At the Boltzmann equation in r²SCAN+U level, β-Cu3V2O8 (remark: without scattering by spins) shows a ratio of the lattice thermal conductivity in r2SCAN+U at 300 K in the best direction to that in the worst of 3, a lattice thermal conductivity in r2SCAN+U at 300 K in the worst direction of 2.49 W/(m K) and a mean lattice thermal conductivity at 300 K by the Boltzmann equation in r2SCAN+U of 5.77 W/(m K).